Computed values

formula  system  functional  result
solid Al(C16H27N2)(Me)2 (C16H27N2 has SMILES CC(C)(C)C[N-]c1ccccc1NCC(C)(C)C)  molecular crystal, space group P-1, 2 formula units per primitive cell  rev-vdW-DF2  mean Al–N bond distance 1.960 Å; mean Al–C bond distance 1.977 Å; shortest intermolecular C···H distance 2.62 Å; shortest intermolecular H···H distance 2.23 Å; shortest intermolecular C···C distance 3.61 Å
solid Al(C7H13N2)(Me)2 (C7H13N2 has SMILES CN=C(C)C=C(C)[N-]C)  molecular crystal, space group Pmmn, 2 formula units per primitive cell  rev-vdW-DF2  mean Al–N bond distance 1.916 Å; mean Al–C bond distance 1.983 Å; shortest intermolecular H···H distance 2.21 Å; shortest intermolecular N···H distance 2.81 Å; shortest intermolecular C···C distance 3.56 Å
solid Al(iPr-guan)2(NMe2)  molecular solid, C2/c, 2 f.u. per primitive cell  rev-vdW-DF2  mean Al–N bond distance 1.967 Å; shortest intermolecular C···H distance 2.85 Å; shortest intermolecular H···H distance 2.29 Å; shortest intermolecular C···C distance 3.61 Å